According to r2SCAN-L, LiYPtPb (space group F-43m) has an E_f of -0.8 eV atom⁻¹.
At the HSE06 level, CuRu3Si2 (space group P4/mmm, no. 123) (remark: doubtful: it includes the strain energy of another functional's geometry) shows an E_f of -0.5 eV atom⁻¹.
According to optB88-vdW, AuK3O2 (space group Ibam, no. 72) (remark: doubtful: it includes the strain energy of another functional's geometry) has an E_f of -1.2 eV atom⁻¹.
According to OFR2, ZrTaW2Si2 (space group Fmm2) has an E_f of -0.3 eV atom⁻¹.
According to TM, PdPtTe4 (space group P21/c, no. 14) (remark: doubtful: it includes the strain energy of another functional's geometry) has an E_f of -0.3 eV atom⁻¹.
At the LDA level, Ga2Ge2O7 (space group C2/m, no. 12) (remark: doubtful: it includes the strain energy of another functional's geometry) shows an E_f of -1.9 eV atom⁻¹.
According to SevenNet-l3i5 (machine-learned potential), Mg5NbO6 (space group C2/m, no. 12) has an E_f of -2.3 eV atom⁻¹.
At the PBEsol level, AgCa8Pd3 (space group P422, no. 89) shows an E_f of -0.4 eV atom⁻¹.
According to PET-MAD-S 1.6 (machine-learned potential), ordered Cd0.8Zn0.2Te (space group Imm2, no. 44) has an E_f of -0.6 eV atom⁻¹.
At the vdW-DF-cx level, GaSiTi4 (space group I422, no. 97) (remark: doubtful: it includes the strain energy of another functional's geometry) shows an E_f of -0.5 eV atom⁻¹.
At the r2SCAN level, Cu2In (space group P4/nmm, no. 129) shows an E_f of 0.0 eV atom⁻¹. In experiments on Cu2In (η, P63/mmc), the formation enthalpy is -0.0829 eV/atom.
At the PBEsol level, C3Ge4Pb (space group P3m1, no. 156) shows an E_f of 0.8 eV atom⁻¹.